Simulation summary

crystal & space group & case & functional & remark & result & observed \\
\hline
rhombohedral tantalum molybdenum carbide TaMoC$_{2}$ & R$\bar{3}$m & - & SCAN & - & density of states within about 0.2 eV of the Fermi energy 0.418 states/eV per atom; average Fermi velocity 6.180 10⁵ m/s & - \\
tetragonal Cu2 F1 N1 & P$\bar{4}$m2 & at 5 GPa & DFT (LDA) & - & density of states within about 0.2 eV of the Fermi energy 0.296 states/eV per atom; average Fermi velocity 3.784 10⁵ m/s & - \\
trigonal hafnium vanadium titanium nitride HfVTiN$_{3}$ & P3m1 & - & DFT-PBEsol & - & density of states within about 0.2 eV of the Fermi energy 0.477 states/eV per atom & - \\
orthorhombic Pt$_{3}$Fe intermetallic & Cmmm & - & DFT-PBEsol & - & density of states within about 0.2 eV of the Fermi energy 0.998 states/eV per atom; average Fermi velocity 3.768 10⁵ m/s; spin polarisation in the vicinity of the Fermi level -34.12 %; maximum local spin moment 3.090 μ_B & Pt3Fe (Cu3Au type, Pm-3m): ordered moment 3.3 μB (for Fe, atomically ordered, neutron diffraction) \\
trigonal B1 Hf4 N1 S2 & P$\bar{3}$m1 & on the lattice of Ti4BNS2 & DFT-PBEsol & doubtful & density of states within about 0.2 eV of the Fermi energy 0.102 states/eV per atom & - \\
tetragonal WRu intermetallic & P4/mmm & - & DFT (r2SCAN) & - & density of states within about 0.2 eV of the Fermi energy 0.936 states/eV per atom; average Fermi velocity 6.184 10⁵ m/s & - \\
rhombohedral Al1 As1 P1 Sb1 & R3m & - & DFT-PBE & - & density of states within about 0.2 eV of the Fermi energy 0.346 states/eV per atom & - \\
tetragonal RuCuAl$_{4}$ intermetallic & P4/mmm & +1.5% biaxial strain in the (110) plane, other dimensions held & DFT-PBEsol & - & density of states within about 0.2 eV of the Fermi energy 0.359 states/eV per atom; E(ε) − E(0) 6.173 meV/atom; direction-averaged in-plane stress σ$_{ip}$ (positive for tension) 4.029 GPa & - \\
trigonal titanium molybdenum aluminum carbide TiMoAlC & P$\bar{3}$m1 & +1% biaxial strain in the (0001) plane & PBE+rVV10L & - & density of states within about 0.2 eV of the Fermi energy 0.302 states/eV per atom & - \\
Mo2Co & Fm-3m & - & DFT (LDA) & - & density of states within about 0.2 eV of the Fermi energy 1.233 states/eV per atom & - \\
cubic niobium nickel silicide NbNiSi & F$\bar{4}$3m & - & WC & - & density of states within about 0.2 eV of the Fermi energy 0.891 states/eV per atom; average Fermi velocity 3.252 10⁵ m/s & - \\
trigonal Li$_{3}$Mg$_{5}$ intermetallic & P3m1 & - & DFT-PBE & - & density of states within about 0.2 eV of the Fermi energy 0.418 states/eV per atom & - \\
vanadium telluride VTe$_{2}$ & - & 2D sheet & DFT (LDA) & - & density of states within about 0.2 eV of the Fermi energy 0.872 states/eV per atom; maximum local spin moment 0.008 μ_B & - \\
fluorite-type NiSi$_{2}$ & - & - & DFT-PBEsol & - & density of states within about 0.2 eV of the Fermi energy 0.298 states/eV per atom; average Fermi velocity 6.647 10⁵ m/s & - \\
hexagonal Ti$_{3}$Pb intermetallic & P6$_{3}$/mmc & - & DFT (r2SCAN) & - & density of states within about 0.2 eV of the Fermi energy 1.044 states/eV per atom & - \\
hexagonal Nb1 Re1 S2 Se2 & P$\bar{6}$m2 & +3% biaxial strain in the (0001) plane, other dimensions held & PBE+D3(BJ) & - & density of states within about 0.2 eV of the Fermi energy 0.710 states/eV per atom; E(ε) − E(0) 23.15 meV/atom; direction-averaged in-plane stress σ$_{ip}$ (positive for tension) 6.274 GPa & - \\
CoFe & Cmmm & -2% biaxial strain in the (001) plane & revPBE & - & density of states within about 0.2 eV of the Fermi energy 0.794 states/eV per atom; spin polarisation in the vicinity of the Fermi level -61.84 %; maximum local spin moment 2.642 μ_B; E(ε) − E(0) 12.01 meV/atom; direction-averaged in-plane stress σ$_{ip}$ (positive for tension) -8.057 GPa & unstrained CoFe (Pm-3m): ordered moment 2.9 μB (for Fe) \\
hexagonal S1 Sb1 & P6$_{3}$/mmc & - & DFT (r2SCAN) & - & density of states within about 0.2 eV of the Fermi energy 0.443 states/eV per atom; average Fermi velocity 8.850 10⁵ m/s & - \\
rhombohedral nickel tungsten fluoride NiWF$_{6}$ & R$\bar{3}$ & - & PW91 & doubtful & density of states within about 0.2 eV of the Fermi energy 1.015 states/eV per atom & - \\
hexagonal CoAg$_{3}$ intermetallic & P$\bar{6}$m2 & -2% biaxial strain in the (0001) plane & DFT-PBE & - & density of states within about 0.2 eV of the Fermi energy 0.676 states/eV per atom; average Fermi velocity 4.730 10⁵ m/s; spin polarisation in the vicinity of the Fermi level -57.22 %; maximum local spin moment 1.797 μ_B; direction-averaged in-plane stress σ$_{ip}$ (positive for tension) -4.638 GPa & - \\
ReTe2 & - & sheet & DFT (LDA) & - & density of states within about 0.2 eV of the Fermi energy 0.704 states/eV per atom & - \\
TaWS2Se2 & - & sheet & DFT-PBE & - & density of states within about 0.2 eV of the Fermi energy 0.487 states/eV per atom & - \\
rhombohedral Sb & - & +1% uniaxial strain along [11-20] & MS2 & doubtful & density of states within about 0.2 eV of the Fermi energy 0.111 states/eV per atom & - \\
iron bismuth selenide FeBi$_{2}$Se$_{4}$ & - & 2D sheet & DFT-PBE & - & density of states within about 0.2 eV of the Fermi energy 0.783 states/eV per atom; spin polarisation in the vicinity of the Fermi level -3.81 %; maximum local spin moment 0.499 μ_B & - \\
cubic niobium phosphide NbP & Fm$\bar{3}$m & - & DFT (LDA) & doubtful & density of states within about 0.2 eV of the Fermi energy 0.706 states/eV per atom; average Fermi velocity 6.890 10⁵ m/s & - \\
monoclinic chromium platinum selenide CrPtSe$_{4}$ & P2/m & - & rev-vdW-DF2 & - & density of states within about 0.2 eV of the Fermi energy 0.435 states/eV per atom; spin polarisation in the vicinity of the Fermi level 32.67 %; maximum local spin moment 2.675 μ_B & - \\
orthorhombic Au$_{3}$CuNi$_{2}$Sn$_{2}$ intermetallic & Amm2 & -2.4% uniaxial strain along [100] & DFT-PBEsol & - & density of states within about 0.2 eV of the Fermi energy 0.476 states/eV per atom; E(ε) − E(0) 2.360 meV/atom; uniaxial normal stress (compression negative) -2.014 GPa & - \\
tetragonal Ge1 Ir1 Ru1 Si1 & P4mm & - & DFT-PBE & - & density of states within about 0.2 eV of the Fermi energy 0.497 states/eV per atom; average Fermi velocity 4.742 10⁵ m/s & - \\
hexagonal tantalum zirconium nitride Ta$_{2}$ZrN$_{3}$ & P$\bar{6}$ & - & MS2 & - & density of states within about 0.2 eV of the Fermi energy 0.227 states/eV per atom & - \\
monoclinic cobalt palladium silicide CoPdSi$_{2}$ & P2$_{1}$ & -3% biaxial strain in the (001) plane & DFT-PBE & - & density of states within about 0.2 eV of the Fermi energy 0.401 states/eV per atom & - \\
Sn4P3 & R-3m & +0.75% uniaxial strain along [11-20] & DFT-PBE & - & density of states within about 0.2 eV of the Fermi energy 0.319 states/eV per atom; E(ε) − E(0) 0.339 meV/atom; uniaxial normal stress (compression negative) 0.596 GPa & - \\
molybdenum vanadium sulfide MoVS$_{4}$ & - & 2D sheet & WC & - & density of states within about 0.2 eV of the Fermi energy 0.536 states/eV per atom & - \\